{"compound": "HZO (HfZrO4)", "space_group": "Pc, No. 7", "system": "C–Ga defect pair (C_O–Ga_Hf), polar orthorhombic phase, Hf and Zr in alternate (001) planes, charge +1, at a 4-fold site of O, C1 symmetry", "method": "PBEsol at r²SCAN's lattice", "average distance between the defect C atom and 2 neighboring O atoms [Å]": 1.462}
{"compound": "monoclinic zirconia", "space_group": "P2_1/c, No. 14", "system": "C–Sr defect pair (C_O–Sr_Zr), charge +2, at a 3-fold site of O, C1 symmetry", "method": "PBEsol at r²SCAN's lattice", "remark": "the structure may be metastable in r2SCAN", "average distance between the defect C atom and 2 neighboring O atoms [Å]": 1.315}